An Al-for-Ti substitution in anatase (titanium dioxide) (charge 0, spin 1/2, about Cs symmetry, nucleus: Ti with 6 O at 1.88 to 2.28 Å, 2.28 Å from the atom with the most spin) was studied in r²SCAN on HSE06 geometries (remark: a lower, rearranged state exists), where its ⁴⁷Ti quadrupolar coupling constant equals 28.1 MHz and its Voronoi spin population of the atom equals -0.011 electrons.